Computed values

LAK ΔSCF on r2SCAN geometries run on amorphous Ga-Zn oxide (Ga:Zn = 1:2), O atom (neighbours Zn at 1.90 Å (which has 4 O), Zn at 1.91 Å (3 O), Zn at 1.93 Å (4 O); 2.94 Å from the defect) at an O vacancy holding two H (charge 0; as two H on metals; the missing O was bonded to 1 Ga and 3 Zn; nearest metals Zn at 1.6 Å, Ga at 1.9 Å, Zn at 1.9 Å, Zn at 3.0 Å and Zn at 3.2 Å) (remark: not checked against measurements; a learned potential made the glass) finished: O 1s XPS binding energy shift vs. the mean over O atoms in the defect-free film = -1.17 eV
HSE06 ΔSCF on r2SCAN geometries run on amorphous InGaZnO4 of low density (5.24 g/cm³), O atom (of a hydroxyl; neighbours In at 2.22 Å (which has 5 O), In at 2.25 Å (6 O), In at 2.30 Å (5 O); H at 0.969 Å; 0.97 Å from the defect) at interstitial H (charge +1; as a hydroxyl; nearest metals In at 2.6 Å, In at 2.7 Å, In at 2.7 Å, Zn at 2.7 Å and Zn at 3.6 Å) (remark: a learned potential made the glass; without the cell's charged background, about 0.2 eV higher per unit of positive charge) finished: O 1s XPS binding energy shift vs. the mean over O atoms in the defect-free film = 1.89 eV
PBEsol ΔSCF on HSE06 geometries run on amorphous SiO2 on amorphous InGaZnO4 (model 2), O atom (bonded to 2 Zn at 1.87 to 1.89 Å and 1 In at 2.07 Å; 1.2 Å into the amorphous InGaZnO4 from the interface) in a stack (remark: atoms' shifts narrowly missed their lab check; one small model of the interface) finished: O 1s core-level shift with respect to the mean binding energy in the a-InGaZnO₄ interior = -0.44 eV, initial-state component of the oxygen 1s chemical shift from the mean peak position inside the amorphous InGaZnO₄ = -0.55 eV, final-state part of the O 1s CLS (vs. a-InGaZnO₄ interior mean) = 0.11 eV
PBEsol ΔSCF on HSE06 geometries run on HfO₂/SiO₂ gate stack on Si(110), mean line of the regular O atoms inside the amorphous HfO2 in a stack (remark: one small model of the interface; includes this model's interface dipole) finished: shift in oxygen 1s binding energy from the average for atoms inside the amorphous SiO₂ layer atop the channel = -1.64 eV
r2SCAN ΔSCF on r2SCAN+rVV10 geometries run on bare, unpassivated (110) NiAl, O atom (bonded to C; O-C 1.16 Å; one of 2 alike) of intact adsorbed Ni(CO)4, θ = 1.08 nm⁻² (remark: not checked against measurements; partly dissociated, with a bond stretched by over 18%; at best metastable, as a reacted form is lower) finished: O 1s CLS vs. C-bonded O in gas-phase Ni(CO)₄ (WF of the adsorbate-free surface added) = -3.76 eV, O 1s XPS shift due to initial-state effects, relative to C-bound O in Ni(CO)₄ vapor, after adding the work function of the surface without adsorbate = -0.59 eV, O 1s final-state shift (screening part only) vs. C-bonded O in Ni(CO)₄(g), after adding the adsorbate-free surface work function = -3.17 eV
r2SCAN ΔSCF run on amorphous mixed oxide of indium, gallium and zinc in the atomic proportions 4:1:1, O atom (of a hydroxyl; neighbours In at 2.07 Å (which has 6 O), In at 2.21 Å (4 O), In at 2.54 Å (7 O); H at 0.973 Å; 0.97 Å from the defect) at interstitial H (charge -1; as a hydroxyl; nearest metals In at 2.4 Å, In at 2.5 Å, In at 2.8 Å, In at 2.9 Å and In at 2.9 Å) (remark: a learned potential made the glass; it may ionize in a larger cell; metals trap two of the electrons, and in HSE06 such forms are almost never as stable as charge +1; includes a lasting rearrangement of the glass; without the cell's charged background, about 0.2 eV higher per unit of positive charge) finished: O 1s XPS binding energy shift vs. the mean over O atoms in the defect-free film = 1.58 eV
r2SCAN ΔSCF run on amorphous-phase Ga₂O₃, O atom (neighbours Ga at 1.87 Å (which has 3 O), Ga at 1.87 Å (4 O), Ga at 1.94 Å (5 O); 2.42 Å from the defect) at an O vacancy (charge 0; the missing O was bonded to 3 Ga; nearest metals Ga at 1.3 Å, Ga at 1.7 Å, Ga at 3.0 Å, Ga at 3.2 Å and Ga at 3.3 Å) (remark: not checked against measurements; a learned potential made the glass; includes a lasting rearrangement of the glass) finished: O 1s XPS binding energy shift vs. the mean over O atoms in the defect-free film = 0.48 eV
HSE06 ΔSCF run on a-La₂O₃-coated a-HfO₂, O atom (bonded to 4 Hf at 2.14 to 2.33 Å; 3.1 Å into the amorphous HfO2 from the interface) in a stack (remark: atoms' shifts narrowly missed their lab check; one small model of the interface; includes this model's interface dipole) finished: O 1s core-level shift with respect to the mean binding energy in the a-La₂O₃ interior = 1.33 eV
PBEsol ΔSCF on r2SCAN geometries run on cubic calcium difluoride, O_F–V_F pair, charge 0, atom: O with 4 Ca at 2.21 to 2.29 Å and 4 F at 2.85 Å, part of the defect (remark: such values missed their lab check) finished: O 1s core-level shift with respect to O_F in the -1 charge state = 0.66 eV
PBEsol ΔSCF on HSE06 geometries run on SiO₂/Si(001) (model 2), O atom (bonded to 2 Si at 1.61 to 1.65 Å with an angle of 149°; 3.4 Å from the defect's centre; 0.6 Å into the amorphous SiO2 from the interface) at a Si dangling bond (backed by three Si, a centre of the Pb family) (charge -1; 0.9 Å into the Si from the interface) in a stack (remark: atoms' shifts narrowly missed their lab check; one small model of the interface) finished: oxygen 1s binding energy minus its average over the interior of the amorphous SiO₂ lacking the defect = -1.60 eV, O 1s core-level shift in the initial-state approximation, relative to the average for atoms inside the amorphous SiO₂ in the absence of the defect = -0.48 eV, O 1s CLS, screening part (ref. mean line inside defect-free a-SiO₂) = -1.12 eV
LAK ΔSCF on r2SCAN geometries run on amorphous mixed oxide of indium, gallium and zinc in the atomic proportions 4:2:3, O atom (of a hydroxyl; neighbours Ga at 2.11 Å (which has 6 O), In at 2.18 Å (6 O), In at 2.51 Å (6 O); H at 1.008 Å; 1.01 Å from the defect) at interstitial H (charge +1; as a hydroxyl; nearest metals Ga at 2.5 Å, In at 2.5 Å, In at 2.6 Å, Ga at 2.7 Å and In at 2.8 Å) (remark: a learned potential made the glass; without the cell's charged background, about 0.2 eV higher per unit of positive charge) finished: O 1s XPS binding energy shift vs. the mean over O atoms in the defect-free film = 1.07 eV
PBEsol ΔSCF on r2SCAN geometries run on alpha-aluminum(III) oxide, Zr_Al–Hᵢ pair, charge 0, atom: O with 3 Al at 1.85 to 1.95 Å and 1 Zr at 2.02 Å, 2.0 Å from the defect (remark: such values missed their lab check) finished: O 1s BE shift vs. pristine crystal = -0.04 eV
LAK ΔSCF on r2SCAN geometries run on amorphous mixed oxide of indium, gallium and zinc in the atomic proportions 1:2:1, O atom (neighbours Ga at 1.88 Å (which has 4 O), Ga at 1.92 Å (5 O), Ga at 1.93 Å (4 O), Zn at 2.30 Å (5 O); 2.41 Å from the defect) at interstitial H (charge -1; as H on metal; nearest metals Ga at 1.7 Å, Zn at 1.7 Å, Ga at 2.5 Å, Zn at 2.7 Å and Ga at 3.0 Å) (remark: not checked against measurements; a learned potential made the glass; usually not the lowest form at this charge; includes a lasting rearrangement of the glass; without the cell's charged background, about 0.2 eV higher per unit of positive charge) finished: O 1s XPS binding energy shift vs. the mean over O atoms in the defect-free film = 0.23 eV
HSE06 ΔSCF on r2SCAN+rVV10 geometries run on hydroxylated α-cristobalite SiO₂(101) (single silanols, 4.9 OH/nm²), O atom (in C6H19BHfN3O2; bonded to H and B; accepting an H bond from O) of the adsorbed product of the step B-O-H* + Hf(NMe2)4 → B-O-Hf(NMe2)3* + HNMe2 (earlier: BCl3 binds at O-H and loses Cl as HCl, then H2O replaces the grafted group's Cl with OH, releasing HCl (twice)), θ = 0.61 nm⁻² (remark: not checked against measurements; the product may have lower forms) finished: O 1s binding energy shift relative to O bonded to 2 H in gas-phase H₂O = -1.06 eV
HSE06 ΔSCF on r2SCAN+rVV10 geometries run on (-111)-oriented monoclinic HfO₂ after surface hydroxylation (2.3 × 10¹⁴ terminal and 2.3 × 10¹⁴ bridging OH groups/cm²), O atom (bonded to H and O, and to Hf of the surface; donating an H bond to O) of intact adsorbed H2O2, θ = 0.76 nm⁻² (remark: not checked against measurements; less sure, as electrons probably drifted into a level that the hole pulls down) finished: O 1s XPS chemical shift vs. O bonded to both H and O in the free H₂O₂ molecule = -2.06 eV
LAK ΔSCF on r2SCAN geometries run on amorphous In-Ga-Zn oxide (In:Ga:Zn = 1:3:2), O atom (neighbours Ga at 1.86 Å (which has 4 O), Zn at 1.94 Å (4 O), In at 2.14 Å (5 O)), defect-free, quenched sample 5 (remark: not checked against measurements; a learned potential made the glass) finished: O 1s XPS binding energy shift vs. the mean over O atoms in the defect-free film = -0.27 eV
r2SCAN ΔSCF run on amorphous mixed oxide of indium, gallium and zinc in the atomic proportions 2:1:1, O atom (neighbours Ga at 1.98 Å (which has 4 O), In at 2.12 Å (5 O), Zn at 2.15 Å (5 O), In at 2.19 Å (6 O); 3.67 Å from the defect) at interstitial H (charge -1; as H on metal; nearest metals Ga at 1.8 Å, In at 2.0 Å, Zn at 2.5 Å, In at 3.1 Å and Ga at 3.2 Å) (remark: not checked against measurements; a learned potential made the glass; usually not the lowest form at this charge; without the cell's charged background, about 0.2 eV higher per unit of positive charge) finished: O 1s XPS binding energy shift vs. the mean over O atoms in the defect-free film = 0.00 eV
HSE06 ΔSCF on r2SCAN+rVV10 geometries run on Si(100)-(2×1), with one H on each dimer atom, O atom (in C2H4O2; bonded to C, and to Si of the surface) of reacted acetic acid (inserted into a surface Si-Si bond), coverage 0.85 per nm² (remark: not checked against measurements; other products may be lower) finished: O 1s core-level shift (CLS) from the line of O bound to C in gas-phase AcOH = -1.85 eV
LAK ΔSCF on r2SCAN geometries run on a-In-Zn-O (cation ratio In:Zn = 1:5), O atom (neighbours Zn at 1.95 Å (which has 4 O), Zn at 2.04 Å (5 O), Zn at 2.05 Å (4 O), Zn at 2.11 Å (4 O); 1.92 Å from the defect) at an O vacancy (charge +2; the missing O was bonded to 4 Zn; nearest metals Zn at 1.9 Å, Zn at 2.0 Å, Zn at 2.1 Å, Zn at 2.5 Å and Zn at 2.9 Å) (remark: not checked against measurements; a learned potential made the glass; without the cell's charged background, about 0.2 eV higher per unit of positive charge) finished: O 1s XPS binding energy shift vs. the mean over O atoms in the defect-free film = 0.72 eV
r2SCAN ΔSCF on HSE06 geometries run on a-ZrO₂-coated a-Al₂O₃, O atom (bonded to 2 Al at 1.74 to 1.77 Å with an angle of 112°; 4.7 Å into the amorphous Al2O3 from the interface) in a stack (remark: atoms' shifts narrowly missed their lab check; one small model of the interface; includes this model's interface dipole) finished: O 1s core-level shift with respect to the mean binding energy in the a-ZrO₂ interior = 0.38 eV
HSE06 ΔSCF run on monoclinic ZrO₂(001)/amorphous SiO₂ stack, O atom (bonded to 2 Si at 1.59 to 1.60 Å with an angle of 153°; 2.0 Å into the amorphous SiO2 from the interface) in a stack (remark: atoms' shifts narrowly missed their lab check; one small model of the interface; includes this model's interface dipole) finished: O 1s XPS chemical shift from the mean line in the interior of the monoclinic ZrO₂ layer = 1.64 eV
PBEsol ΔSCF on r2SCAN geometries run on monoclinic ZrO2 in P21/c, interstitial H next to interstitial H, charge 0, atom: O with 3 Zr at 2.04 to 2.19 Å, 1.9 Å from the defect (remark: such values missed their lab check) finished: O 1s BE shift referenced to the same crystallographic site in the pristine host = -0.12 eV, O 1s XPS chemical shift vs. the mean of all oxygen sites in the defect-free crystal = -0.34 eV
r2SCAN ΔSCF on HSE06 geometries run on Al₂SiO₅ layer on the (0001) surface of GaN, O atom (bonded to 2 Al at 1.82 to 1.83 Å and 1 Ga at 1.90 Å; 0.9 Å into the amorphous Al2SiO5 from the interface at the Ga face (0001) of GaN) in a stack (remark: atoms' shifts narrowly missed their lab check; one small model of the interface) finished: O 1s core-level shift with respect to the mean binding energy in the a-Al₂SiO₅ interior = -0.45 eV
r2SCAN ΔSCF run on monoclinic HfO2(010) between TiN(001) electrodes, O atom (bonded to 3 Hf at 2.07 to 2.16 Å; 2.0 Å from the defect's centre; 3.6 Å into the monoclinic HfO2(010) from the electrode's outer plane) at an O vacancy (2.0 Å into the monoclinic HfO2(010) from the electrode's outer plane) in a stack (remark: atoms' shifts narrowly missed their lab check; one small model of the interface; the stack has a lower, rebuilt form) finished: O 1s CLS vs. the same atom with the defect absent = 0.72 eV